Calculated properties

Task: estimate the r2SCAN result for InSc2N2 (R3m).
Answer: volume per atom 15.3 Å3/atom